DFT results

Task: estimate the PBEsol result for neutral hafnium on the titanium site in tetragonal HfZrTiN3 in I4mm (30-atom simulation cell).
Answer: electronic DOS in a window of about ±0.4 eV centered on the Fermi energy 0.352 states/eV per atom

Q: What does PBE+D3(BJ) give for the (110) surface of orthorhombic NaLiAl2Se4 in C2221 (13.2 Å thick layer)?
A: The electron affinity is 3.0 eV.

Q: What does r2SCAN+D4 give for a neutral zinc-site vacancy (site 2 of 2) in monoclinic ordered Cd0.6Zn0.4S in Cm (30-atom simulation cell) (remark: doubtful: the moment doesn't fit the electron count, so bands are partly filled on this k-mesh)?
A: The total magnetic moment per cell is 1.186 μB and the highest spin magnetic moment among all atomic sites is 0.171 μB.

Task: estimate the PBE result for lead on the gallium site in rhombohedral GaAlO3 in R-3 (substitution level 1/8).
Answer: total magnetic moment per cell 0.924 μB and highest spin magnetic moment among all atomic sites 0.242 μB